La3BiO6 [R-3]; an optimally tuned hybrid (PBE-based); optimally tuned short-range exact-exchange fraction: 21.3 %; WF spread Ω for the orbital used to tune the hybrid: 1.45 Å²
monoclinic SnGe2O6 [C2/c, no. 15]; an optimally tuned hybrid (PBE-based); optimally tuned short-range exact-exchange fraction: 29.1 %; WF spread Ω for the orbital used to tune the hybrid: 0.89 Å²
monoclinic Lu6In5BO18 [Cm, no. 8]; an optimally tuned hybrid (PBE-based); optimally tuned short-range exact-exchange fraction: 28.3 %; WF spread Ω for the orbital used to tune the hybrid: 1.17 Å²
AgMg2AlSe4 [I-42m]; an optimally tuned hybrid (PBE-based); optimally tuned short-range exact-exchange fraction: 39.5 %; WF spread Ω for the orbital used to tune the hybrid: 2.42 Å²